{"formula": "W (110), bare", "case": "reaction [C2H6N]* + HfCl4 → Cl* + [C2H6N]HfCl3 at a full inhibitor layer of tris(dimethylamino)(methyl)silane (bound by SiMe(NMe2)3 → SiC5H15N2* + C2H6N*; 1.3 per nm²), cell footprint 1.48 nm²", "xc": "r2SCAN+rVV10", "remark": "an unconfirmed saddle", "TS bond length of the reacting Hf–N pair [Å]": 3.10, "TS bond length of the reacting Hf–Cl pair [Å]": 2.48, "TS bond length of the reacting Cl–W pair [Å]": 3.09}
{"formula": "4H-SiC", "sg": "P63mc", "case": "Fe on Si's site, in its lowest form at each charge", "xc": "HSE06 hybrid DFT", "remark": "not checked against measurements", "formation energy relative to the unstrained crystal at -1.5% hydrostatic volume strain, charge -1, Fermi energy at the valence band edge [meV]": 103, "formation energy relative to the unstrained crystal at +1.5% hydrostatic volume strain, charge -1, Fermi energy at the valence band edge [meV]": -102, "formation energy at -2% (001) biaxial strain relative to the unstrained crystal, charge state -1, Fermi level at the valence band maximum [meV]": 154, "formation energy at +2% (001) biaxial strain relative to the unstrained crystal, charge state -1, Fermi level at the valence band maximum [meV]": -353, "formation energy at -1% strain under [100] uniaxial stress relative to the unstrained crystal, charge state -1, energetically most favourable orientation, Fermi level at the valence band maximum [meV]": -21, "formation energy at +1% strain under [100] uniaxial stress relative to the unstrained crystal, charge state -1, energetically most favourable orientation, Fermi level at the valence band maximum [meV]": -88}